Computed values

Q: What does r²SCAN+rVV10 give for AlY₃C₃(001) surface (Pmma) (terminated by C over 2 Y)?
A: The electron work function is 3.4 eV.

Task: estimate the r2SCAN result for Sr₅Si₃(001) surface (I4/mcm) (terminated by half a plane of Si over 2 Sr).
Answer: electron work function 3.5 eV